Computed values

compound & space group & system & theory & remark & volume [Å³ per atom] \\
\hline
K$_2$Hg$_2$BiSb & P$\bar{6}$m2, #187 & under 1 GPa & MACE-MPA-0+D3(BJ) (machine-learned potential) & doubtful: it relaxed to a cell whose proportions differ from the given one's by over 8% & 31.6 \\